Calculated properties

an Be atom occupying an Pd site in amorphous Pd80Si20 (mean over sites) was studied in PBEsol on r2SCAN geometries (remark: the same calculation in r2SCAN missed its lab check; a learned potential made the glass; some hops differ from the host atom's; only 2 sites gave a value; sites were chosen for an easy hop of the host's atom), where its activation energy of the vacancy hop relative to Pd's own (barrier difference less binding) equals -0.03 eV.
The (Be_Ga + Si_Ga) complex in β-gallium oxide (charge +1, spin 1/2, on the Ga site with 4 O at a mean 1.84 Å and the Ga site with 4 O at a mean 1.84 Å, about Cs symmetry, nucleus: O with 1 Be at 1.60 Å and 2 Ga at 1.83 to 1.93 Å, 2.7 Å from the atom with the most spin, mean of 2 alike) was studied in r2SCAN on HSE06 geometries, where its quadrupole coupling eQVzz/h of ¹⁷O equals 5.06 MHz and its net spin on the atom (in its Voronoi cell) equals 0.041 electrons.
Within ωB97M-V//ωB97X-D3(BJ) (ωB97X-V for some structures), the product complex of the gas-phase ligand exchange WH(O)Cl3 + AlH3 → WH2(O)Cl2 + AlH2Cl (singlet) (remark: not checked against measurements) is found to have an enthalpy at 298 K relative to the separated reactants of -182.7 kJ/mol.
Within HSE06 on r2SCAN geometries, an In atom (bonded to 7 O at 2.10 to 2.44 Å) in amorphous indium gallium oxide with an atomic In:Ga ratio of 2:1 (defect-free, quenched sample 8) (remark: such values missed their lab check, which had only other elements; a learned potential made the glass) is found to have a quadrupole coupling C_Q of ¹¹⁵In of -205 MHz.
Within HISS, H_i defect in amorphous In-Sn-Zn oxide, cation ratio In:Sn:Zn = 4:1:1 (mean over sites, Fermi level at the conduction band minimum, against ½H2) (remark: a learned potential made the glass; not checked against measurements; some of its traps are shallow in r2SCAN, and may ionise in a larger cell) is found to have a formation energy (charge -1) of 0.67 eV.
Within HSE06 on r2SCAN geometries, a Ga atom (bonded to 4 O; 3.79 Å from the defect) at interstitial H (charge -1; as a hydroxyl; nearest metals Ga at 2.5 Å, In at 2.7 Å, In at 2.8 Å, In at 3.0 Å and Ga at 3.0 Å) in a-In–Ga–Zn–O with cation ratio In:Ga:Zn = 2:3:1 (remark: such values missed their lab check; a learned potential made the glass; it may ionize in a larger cell; metals trap two of the electrons, and in HSE06 such forms are almost never as stable as charge +1) is found to have a quadrupole coupling C_Q of ⁷¹Ga of 27.2 MHz.
Within r2SCAN meta-GGA, a Zn atom (bonded to 5 O; 3.40 Å from the defect) at interstitial H (charge -1; as H on metal; nearest metals Zn at 1.6 Å, Zn at 1.7 Å, In at 3.1 Å, In at 3.4 Å and Zn at 3.4 Å) in a-In–Ga–Zn–O with cation ratio In:Ga:Zn = 5:1:6 (remark: such values missed their lab check; a learned potential made the glass; usually not the lowest form at this charge; includes a lasting rearrangement of the glass) is found to have a quadrupole coupling C_Q of ⁶⁷Zn of -9.3 MHz and a field-gradient asymmetry η of 0.74.
An O atom (bonded to 3 Ga; 3.06 Å from the defect) at an O vacancy (charge +2; the missing O was bonded to 4 Ga; nearest metals Ga at 2.2 Å, Ga at 2.3 Å, Ga at 3.1 Å, Ga at 3.1 Å and Ga at 3.1 Å) in amorphous indium gallium oxide with an atomic In:Ga ratio of 1:5 was studied in LAK on r2SCAN geometries (remark: such values missed their lab check; a learned potential made the glass; includes a lasting rearrangement of the glass), where its quadrupole coupling C_Q of ¹⁷O equals 3.93 MHz.
Within r2SCAN+rVV10//rev-vdW-DF2, the reaction SiI* → I* + Si* on Co/Si-terminated CoSi2(110) (remark: the same calculation in rev-vdW-DF2 missed its lab check) is found to have an activation barrier from the adsorbed reactant of 0.54 eV.
a single Pd adatom at a close-packed step of Rh(100) was studied in DFT (PBEsol), where its energy at the step's foot relative to the terrace equals -0.383 eV.
Within RPBE-D3(0) on r2SCAN+rVV10 geometries, one O2 molecule on free-standing monolayer 1H-MoS2 with a vacancy of one Mo and three of its S neighbours (cut from the upper face) (remark: r2SCAN+rVV10 missed its lab check on the few such cases measured; the defect has reconstructed, with an atom moved to another site; the molecule can also react with the sheet) is found to have an adsorption energy (in its physisorption well on the upper side, negative if bound) of -0.129 eV.
a free-standing (101) film of 6 cation layers cut from anatase (I41/amd) TiO2 (2×1 cell, bare, doped with 2 Sc for Ti and 1 O vacancy per 39 Å² cell, dopants in the outermost cation layer) was studied in r2SCAN+rVV10 (remark: not checked against measurements), where its mean change on doping in the bond vectors of cation layer 1 (counted from the face near the dopants) equals 0.44 Å, its mean change on doping in the bond vectors of cation layer 2 (counted from the face near the dopants) equals 0.14 Å, its mean change on doping in the bond vectors of cation layer 3 (counted from the face near the dopants) equals 0.06 Å, its mean change on doping in the bond vectors of cation layer 4 (counted from the face near the dopants) equals 0.03 Å, its mean change on doping in the bond vectors of cation layer 5 (counted from the face near the dopants) equals 0.01 Å and its mean change on doping in the bond vectors of cation layer 6 (counted from the face near the dopants) equals 0.01 Å.
The (Ga_As + S_As) complex in ZB gallium arsenide (charge -1, Cs symmetry) was studied in PBEsol at r2SCAN's lattice, where its mean distance from S to 3 Ga neighbours (for the defect's S, 64-site cell, one k-point) equals 2.453 Å.
Within HSE06 hybrid DFT, a near-interface O vacancy in polar-face SiO2/4H-SiC interface model 3 (5.3 Å into the amorphous SiO2 from interface 1, the Si face, (0001), of 4H-SiC against SiO2, at a site bonded to 2 Si) (remark: one site in one model) is found to have a net spin moment (charge state 0) of 0.00 μB and a shortest distance across the vacancy, Si-Si (charge state 0) of 2.57 Å.
Cu(CH3) adsorbed on Al/Cu-terminated θ-CuAl2(101) was studied in rev-vdW-DF2, where its net Bader charge on the adsorbate equals -1.39 e, its work function change on adsorption (one adsorbate per 1.41 nm²) equals -0.21 eV and its highest harmonic wavenumber of the adsorbate equals 3016 cm-1.
a freestanding GaN thin film with (0001) orientation and 7 cation layers derived from the wurtzite structure (P63mc) (2×2 cell, with 3 × (OH⁻ added on the positive face and H⁺ added on the negative face), doped with 1 Al for Ga per 35 Å² cell, dopants in the outermost cation layer at the polarization's positive face) was studied in one-shot HSE06 on r2SCAN+rVV10 orbitals and geometries (remark: not checked against measurements; sensitive to the arrangement of H; the k-mesh can miss a band edge), where its ionisation energy (polarization's positive face) equals 5.65 eV, its ionisation energy (polarization's negative face) equals 4.75 eV, its electron affinity (polarization's positive face) equals 2.53 eV, its electron affinity (polarization's negative face) equals 1.63 eV and its calculated band gap (counting any surface states) equals 3.11 eV.
Within r2SCAN on HSE06 geometries, the (Al_Mg + H_i) complex in MgO (magnesium oxide) (space group Fm-3m) (charge +1, spin 1/2, about Cs symmetry, nucleus: Mg with 1 H at 1.84 Å and 6 O at 2.03 to 2.43 Å, 1.84 Å from the atom with the most spin) (remark: this charge is never the stable one; the isotropic part lacks core polarization) is found to have an isotropic ²⁵Mg hyperfine coupling a of -1.21 MHz and an axial ²⁵Mg hyperfine coupling b (A∥ = a + 2b) of -0.94 MHz.
gaseous SiH2Me2 (name: dimethylsilane) was studied in binary-encounter-Bethe (BEB) theory on G0W0 levels//ωB97X-D3(BJ) (remark: not checked against measurements), where its electron-impact ionization rate coefficient (Maxwellian electrons, kT = 2 eV) equals 1.7e-16 m³/s, its electron-impact ionization rate coefficient (Maxwellian electrons, kT = 3 eV) equals 1.8e-15 m³/s, its electron-impact ionization rate coefficient (Maxwellian electrons, kT = 5 eV) equals 1.3e-14 m³/s and its electron-impact ionization rate coefficient (Maxwellian electrons, kT = 10 eV) equals 7.4e-14 m³/s.
Within r2SCAN+rVV10, Bi_1 on clean TaC(100) is found to have a distance to the nearest C atom (at the easiest hop's saddle) of 2.77 Å, a height above the clean surface's outermost atom (at the easiest hop's saddle) of 2.27 Å, a Bader charge (at the easiest hop's saddle) of -0.08 e and a magnitude of its Hirshfeld spin moment (at the easiest hop's saddle) of 0.31 μB.
A free-standing 0.92 nm diameter [110] nanowire of Pt2Si (space group I4/mmm) (24 atoms per repeat, as Pt16Si8) was studied in PBEsol on rescaled r2SCAN geometries (remark: this method missed its lab check on elements' work functions), where its work function equals 5.04 eV.
The (Al_Hf + H_i) complex in polar orthorhombic hafnium oxide (space group Pca2_1) (charge +1, spin 1/2, about C1 symmetry, nucleus: O with 3 Hf at 2.08 to 2.20 Å and 1 O at 2.29 Å, 2.29 Å from the atom with the most spin) was studied in PBEsol on HSE06 geometries (remark: a lower, rearranged state exists; the electron may be partly the host's own), where its isotropic ¹⁷O hyperfine coupling a equals -33.5 MHz, its axial ¹⁷O hyperfine coupling b (A∥ = a + 2b) equals -51.1 MHz, its quadrupole coupling eQVzz/h of ¹⁷O equals -4.10 MHz and its net spin on the atom (in its Voronoi cell) equals 0.327 electrons.
Within HSE06 on r2SCAN+rVV10 geometries, the P21/c monoclinic phase of HfO2 with Al dopants on 12.5% of cation sites and W co-dopants on 6.25% (stress-free, one quasi-random Hf26Al4W2O64 cell) (remark: not checked against measurements) is found to have a calculated band gap (counting any defect levels) of 3.91 eV.
Within r2SCAN + Landauer transport, Ti at the Σ7 (111) twist grain boundary in fcc Cu (substituting for Cu, 0.86 solute atoms per nm²) (remark: this method missed its lab check on pure metals' clean boundaries; the solute changed the boundary's structure; may not be converged) is found to have a specific resistance added to the clean boundary's of 0.079 fΩ m², a specific resistance of 0.183 fΩ m², a mean electron reflection probability of 17.0 % and a Landauer conductance per area of 0.9275 ×10¹⁵ S/m².
A Zn atom (bonded to 4 O and 1 H; to 4 O without the defect; 1.81 Å from the defect) at an O vacancy holding two H (charge 0; as two H on metals; the missing O was bonded to 3 In and 1 Ga; nearest metals Ga at 1.9 Å, In at 2.3 Å, In at 2.4 Å, In at 2.8 Å and Zn at 3.3 Å) in low-density a-InGaZnO4 (ρ = 5.53 g/cm³) was studied in LAK on r2SCAN geometries (remark: such values missed their lab check; a learned potential made the glass; includes a lasting rearrangement of the glass; the sign means little, as η is near 1), where its quadrupole coupling C_Q of ⁶⁷Zn equals 7.1 MHz.
An In atom (bonded to 6 O; 3.92 Å from the defect) at interstitial H (charge +1; as a hydroxyl; nearest metals In at 2.5 Å, In at 2.5 Å, In at 2.7 Å, Ga at 2.7 Å and Ga at 2.7 Å) in amorphous indium gallium oxide with an atomic In:Ga ratio of 1:2 was studied in r2SCAN meta-GGA (remark: such values missed their lab check, which had only other elements; a learned potential made the glass), where its quadrupole coupling C_Q of ¹¹⁵In equals 323 MHz and its field-gradient asymmetry η equals 0.21.
Cu substituting for Ni at the Σ5 (210)[001] symmetric tilt grain boundary in fluorite NiSi2 (substituting on the most compressed Ni site, one solute atom per 1.30 nm²) was studied in r2SCAN meta-GGA (remark: not checked against measurements), where its segregation energy from a substitutional site in bulk NiSi2 (negative if bound) equals -0.28 eV.
An Al_i center in zinc-blende boron arsenide (charge +1) was studied in HSE06 (partly with r2SCAN force constants) + T-matrix (remark: not checked against measurements; rough, as its electronic state depends on the k-points; the force constants are rough), where its lowest resonant phonon-scattering frequency (sharp or broad, from the scattering phase shifts) equals 6.2 THz.
Lithium replacing zinc at the intrinsic stacking fault on the (111) plane in ZnS (zinc sulfide) (space group F-43m) (charge -1) was studied in r2SCAN meta-GGA (remark: not checked against measurements), where its segregation energy (on the site nearest the fault plane, negative if bound, from the side of the polar fault on which the guest's energy is lower) equals 0.005 eV and its segregation energy (on the lowest site near the fault, negative if bound, from the side of the polar fault on which the guest's energy is lower) equals -0.004 eV.
Within DFT (PBEsol), the band of the C-C stretch of CH bonded to two C and Mg (mixed with the bend of CH bonded to two C and Mg; the higher in wavenumber of 2 such; 2 modes per cell) at the reacting site after the step O-SiMe3* + MgCp2 → O-Mg(C5H5)* + Si(C5H5)Me3 (earlier: SiMe3(NMe2) binds at O-H and loses NMe2 as HNMe2) on α-cristobalite SiO2(101) surface with 4.9 single silanol groups per nm² (1.6 nm² cell) (remark: the product may have lower forms) is found to have a mean length of the stretching bonds of 1.422 Å.
solid C9H18N3O6Sb (SMILES CN(C)C(=O)[O][Sb]([O]C(=O)N(C)C)[O]C(=O)N(C)C) (molecular crystal, space group P21/c, 4 formula units per primitive cell) was studied in r2SCAN-D4//rev-vdW-DF2 (remark: the same calculation in rev-vdW-DF2 missed its lab check on differences between like compounds), where its sublimation enthalpy at 298 K equals 135.0 kJ/mol.
An O atom (bonded to 2 Ga and 1 Zn; 3.35 Å from the defect) at interstitial H (charge +1; as a hydroxyl; nearest metals Ga at 2.4 Å, Zn at 2.7 Å, Ga at 2.8 Å, Zn at 2.8 Å and Ga at 3.4 Å) in amorphous gallium zinc oxide with an atomic Ga:Zn ratio of 1:1 was studied in LAK on r2SCAN geometries (remark: such values missed their lab check; a learned potential made the glass; the sign means little, as η is near 1), where its quadrupole coupling C_Q of ¹⁷O equals -4.10 MHz.
A suspended (111)-oriented film, 1.19 nm in thickness, of Au (gold) (space group Fm-3m) (5 atomic layers, with 6.8 N atoms/nm² adsorbed in an ordered layer on the top face, 300 K, current along [10-1]) was studied in r2SCAN meta-GGA (remark: not checked against measurements; the adsorbed layer is unstable against desorbing as molecules), where its ballistic conductance per width (Fermi level shifted by -0.2 eV) equals 8.37 G₀/nm, its ballistic conductance per width (Fermi level shifted by -0.1 eV) equals 8.24 G₀/nm, its ballistic conductance per width (Fermi level shifted by +0.1 eV) equals 8.13 G₀/nm and its ballistic conductance per width (Fermi level shifted by +0.2 eV) equals 8.04 G₀/nm.